[DFT (r2SCAN)] U2V2O11 (uranyl divanadate) in P2_1/c: mass density = 5.18 g/cc, E_hull (compound itself excluded from the hull) = 11 meV atom⁻¹, cohesive energy Ec = 6.33 eV/atom [measured: U2V2O11 (monoclinic): density = 5.54 g/cm³ (X-ray density)]
[DFT (r2SCAN)] BiCl4Zn in P4/nnc: mass density = 4.04 g/cc, E_hull (compound itself excluded from the hull) = 10 meV atom⁻¹, cohesive energy Ec = 2.68 eV/atom